Computed values

- gaseous Cu(NH3), name: amminecopper: ωB97M-V//ωB97X-D3(BJ) weight of Cu-centered 4s orbitals in the fragmented anion's excess-electron orbital 98 %, excess-electron orbital RMS radius, dissociated anion 2.2 Å